r2SCAN+rVV10 predicts that a free-standing (101) film of 8 cation layers cut from polar orthorhombic (Pca21) HfO2 (polar axis c, with 3 NH3 taken up on each face per 36 Å² cell) (remark: not checked against measurements; it may have no barrier to the lower form; only metastable) has a mean atoms-in-molecules (AIM) charge per O atom bonded to 2 cations at the negative (P−) polar face of -1.26 e, an average M–O_3c bond length on the negative polar face of 2.10 Å, a mean atoms-in-molecules (AIM) charge per O atom bonded to 3 cations at the negative (P−) polar face of -1.31 e, an average M–OH distance for OH bridging 2 metal centers on the P− side of 2.19 Å and an average QTAIM charge of OH with 2 cation neighbors at the surface with negative polarization charge of -0.70 e.